Computed values

- Ni7O8 in Fm-3m, gap: own, wavelength: 589, thickness: 500: r²SCAN+U with independent particles and r²SCAN+U's gap linear absorption coefficient at a wavelength of 589 nm 9.77 per μm, theoretical maximum solar cell efficiency for a film 500 nm thick 17.4 %, high-frequency dielectric constant ε<sub>∞</sub> in the independent-particle approximation 6.29
- cubic V<sub>2</sub>SiO<sub>4</sub> in Fd-3m, gap: own, wavelength: 589, thickness: 500: r²SCAN+U with independent particles and r²SCAN+U's gap linear absorption coefficient at a wavelength of 589 nm 0.00 per μm, theoretical maximum solar cell efficiency for a film 500 nm thick 12.6 %, high-frequency dielectric constant ε<sub>∞</sub> in the independent-particle approximation 4.48